Computed values

Calculations on RbLiGeF6 (P312, #149) with WC yield a median energy of the optical transitions of 15.27 eV.
Calculations on HgSnSeTe (P63mc, #186) with DFT (LDA) yield a median energy of the optical transitions of 2.667 eV.
Calculations on YInCu2Te4 (P2/m) with DFT-r2SCAN yield a median energy of the optical transitions of 3.027 eV.
Calculations on SiC (P3m1, #156) (shear strain of +0.75% between the [11-20] and [0001] directions) with mBJ yield a median energy of the optical transitions of 8.424 eV.
Calculations on Ca4HfPtO8 (P2/m, #10) (biaxially strained by -4.5% in the (010) plane) with DFT-r2SCAN yield a median energy of the optical transitions of 8.273 eV, an energy relative to the unstrained cell of 49.10 meV/atom and a mean in-plane stress, positive in tension of -13.96 GPa.
With LAK, we obtain for Ca2HgO2I2 (C2/m, #12) a median energy of the optical transitions of 6.657 eV.
Calculations on Hg4Se3S (Cc) with HSE06+D3(BJ) yield a median energy of the optical transitions of 4.936 eV.
Calculations on 4H-SnS2 (P63mc, #186) with r2SCAN+D3(BJ) yield a median energy of the optical transitions of 5.867 eV.
With PBE0, we obtain for SrPbHf2O6 (Imm2, #44) a median energy of the optical transitions of 9.251 eV.
Calculations on SbP3 (R3, #146) with LAK yield a median energy of the optical transitions of 3.282 eV.
With DFT-r2SCAN, we obtain for SrTa2O6 (P4/mmm) (+1% biaxial strain in the (001) plane) a median energy of the optical transitions of 6.961 eV, an energy relative to the unstrained cell of 3.629 meV/atom and a mean in-plane stress, positive in tension of 4.444 GPa.
With DFT-PBEsol, we obtain for InGaAl8As4Sb6 (Pm, #6) a median energy of the optical transitions of 3.612 eV.
Calculations on BeZn3TeS3 (R3m, #160) with r2SCAN0 yield a median energy of the optical transitions of 7.888 eV.
With DFT-r2SCAN, we obtain for MgMoO4 (P4/nbm, #125) a median energy of the optical transitions of 6.942 eV.
With TM, we obtain for Hg3MgS2Se2 (Cmm2, #35) a median energy of the optical transitions of 3.390 eV.
Calculations on ordered Al0.625Ga0.375N (C222, #21) with mBJ yield a median energy of the optical transitions of 9.835 eV.